We ran r²SCAN with spin-orbit coupling in second variation on BFe4Lu in P6/mmm, no. 191 and found that its orbital magnetic moment of the most magnetic atom (r2SCAN) is 0.039 μB.
When NaRaP3O9·3H2O in P-1, no. 2 is calculated with r²SCAN0, the V/N is 12 Å³ per atom.